First-principles data

1. amorphous InGaZnO$_4$ with a low mass density of 5.24 g cm⁻³, Zn atom (neighbours O at 1.89, 1.92, 2.05 and 2.08 Å; nearest metal In at 2.92 Å; 2.36 Å from the defect) at interstitial H (charge +1; as a hydroxyl; nearest metals Zn at 2.4 Å, In at 2.5 Å, In at 2.7 Å, In at 2.7 Å and Zn at 3.6 Å): r2SCAN ΔSCF (remark: not checked against measurements; a learned potential made the glass; without the cell's charged background, about 0.2 eV higher per unit of positive charge) ΔBE(Zn 2p) relative to the Zn mean in the defect-free film 0.00 eV